Simulation summary

Compound & Space group & Theory & Remark & Electron effective mass [m_e] \\
\hline
NaYBi2O6 & R3, #146 & PBEsol & - & 0.61 \\
KBC & P63/mmc & HSE06 & - & 0.30 \\
KTlAgTaSe4 & I222 & PBEsol & - & 0.78 \\
Mg3Zn3S2Se2Te2 & C2, #5 & r2SCAN & - & 0.19 \\
MgZnAsI & R-3m, #166 & mTASK & doubtful & 0.17 \\
ordered K0.5Na0.5CN & Pmc21, #26 & LDA & doubtful & 2.03 \\
Al2TeSBr2 & P-1, #2 & SCAN+rVV10 & - & 0.47 \\
Cs2Na3LiAs2 & Pm & WC & doubtful: the gap is so narrow that the bands may be inverted & 0.10 \\
Sr2Pb & Fm-3m & TASK & - & 0.49 \\
KAsTe2 & R3m, #160 & LDA & - & 0.12 \\
BaCoAsO6 & P312, #149 & HISS & - & 3.66 \\
Ca4TaSbN6 & C2, #5 & r2SCAN & doubtful & 0.52 \\
SnPb3Se3Te & R3m, #160 & PBEsol & - & 0.45 \\
monoclinic RbCN & - & r2SCAN & - & 1.05 \\
ordered Zn0.2Mg0.8Se0.4Te0.6 & I-4m2, #119 & PBEsol & - & 0.16 \\
TiGe2C3 & P63mc, #186 & r2SCAN & - & 0.62 \\
Al6P3As2Sb & P3m1, #156 & PBEsol & doubtful: the gap is so narrow that the bands may be inverted & 0.37 \\
K2AsBr5 & C2 & rMS-RPBEl & doubtful & 1.19 \\
RbScTe2 & R-3m & mBJ & - & 0.79 \\
BaTa2As2O11 & R-3m, #166 & r2SCAN & - & 0.70 \\
CaBiAsO6 & P312, #149 & LDA & - & 0.41 \\
AgCuCdSnS4 & I-4, #82 & r²SCAN+rVV10 & - & 0.08 \\
GaVO4 & Cmcm, #63 & r2SCAN & doubtful & 3.37 \\
SrCaMgN6C6O6 & R3, #146 & vdW-DF2 & doubtful & 2.02 \\